| Formula | Symmetry | Functional | Density [g/cm³] | Mean distance to the nearest neighbour [Å] | Lattice constant a [Å] | Lattice constant c [Å] | Mean distance from the O site to its 3 nearest neighbours [Å] |
|---|---|---|---|---|---|---|---|
| AgAlSiO4 | I-4 | DFT (r2SCAN) | 4.019 | 1.758 | 4.922 | 7.741 | 1.931 |